| formula | case | theory | result |
|---|---|---|---|
| t-phase ZrO2 (P42/nmc) with 6.25% Sc (cation-site basis) and 1.56% compensating O vacancies (O-site basis) | Zr30Sc2O63 SQS supercell, one configuration, matched to the polar phase's (001) plane at -3% biaxial strain, own lowest-energy orientation | r2SCAN+rVV10 | effective coordination number of Sc 6.1; mean bond length of Sc 2.124 Å; effective coordination number of Zr 6.7; mean bond length of Zr 2.141 Å; effective coordination number of O 3.4; mean bond length of O 2.141 Å |
| polar orthorhombic (Pca21) HfO2 with Sc on 6.25% of the cation sites and compensating vacancies on 1.56% of the O sites | (001) film at 0% biaxial strain, one quasi-random Hf30Sc2O63 cell | r2SCAN+rVV10 | effective coordination number of Sc 6.2; mean bond length of Sc 2.136 Å; effective coordination number of Hf 6.7; mean bond length of Hf 2.128 Å; effective coordination number of O 3.4; mean bond length of O 2.128 Å |